Calculated properties

We ran transition-state theory on ωB97M-V//r²SCAN+rVV10 on the reaction Si-H* + Hf(NMe2)4 → Si-NMe2* + HfH(NMe2)3 (Hf(NMe2)4 = tetrakis(dimethylamido)hafnium) on H-terminated 4H-SiC(0001) (one H per surface Si atom) (10 Pa gas pressure, 0.98 nm² cell) (remark: r2SCAN+rVV10 missed its lab check on sticking probabilities; on the hexagonally stacked one of this polytype's two terraces; with estimated vibrations) and found that its log10 of the site-normalised net rate (s⁻¹) at 150 °C, parallel reactions not considered is -20.9, its log10 of the site-normalised net rate (s⁻¹) at 250 °C, parallel reactions not considered is -18.0, its log10 of the site-normalised net rate (s⁻¹) at 350 °C, parallel reactions not considered is -15.9 and its log10 of the site-normalised net rate (s⁻¹) at 450 °C, parallel reactions not considered is -14.4.